Calculated properties

Q: What does r²SCAN+rVV10 give for the reaction N-H* + SnCl4 → N-SnCl3* + HCl (first ligand exchange) on β-Si3N4(0001) with 6.0 NH2 and 6.0 NH per nm² (1.50 nm² cell)?
A: The reaction-induced change in the cell's outward surface dipole, with any gaseous byproduct removed, relative to the surface before the step is -0.63 e Å.

Task: estimate the r²SCAN+rVV10 result for the reaction GeCl4(g) → GeCl3* + Cl* (dissociative adsorption; GeCl3 goes to the Si rest atom and Cl to the Si adatom) at an adatom and the nearest rest atom (bare Si and bare Si) on clean Si(111)-2×2, adatom reconstruction (cell area 1.54 nm²).
Answer: reaction-induced change in the cell's outward surface dipole, with any gaseous byproduct removed, relative to the surface before the step -0.37 e Å